actinium zinc germanide (Ac₃ZnGe) in C2/m, #12 | r2SCAN | spin polarisation at Fermi level -6 %
Y₂FeAl₃ intermetallic in R3̄m, #166 | r2SCAN | spin polarisation at Fermi level -7 %
yttrium nitride (Y₃N₂) in R3̄m, #166 | r2SCAN+rVV10 | spin polarisation at Fermi level 8 %
thallium silver uranium sulfide (Tl₂AgU₂S₆) in C2/m, #12 | r2SCAN+rVV10 | spin polarisation at Fermi level 100 %
La₆CBi₂ in Fm3̄m, #225 | r2SCAN+rVV10 | spin polarisation at Fermi level 10 %
Ba₄Cu intermetallic in Cmce, #64 | r2SCAN+rVV10 | spin polarisation at Fermi level 23 %
barium bismuth phosphide (Ba₅Bi₂P) in C2/c, #15 | r2SCAN+rVV10 | spin polarisation at Fermi level 94 %
SrLa2Pt in R3m | r2SCAN | spin polarisation at Fermi level -9 %
silver indium molybdate in C2, #5 | r2SCAN | spin polarisation at Fermi level -48 %
CeMgGeH in P4/nmm | r2SCAN | spin polarisation at Fermi level 83 %
MnNiPd₆ intermetallic in P4/mmm, #123 | r2SCAN | spin polarisation at Fermi level -52 %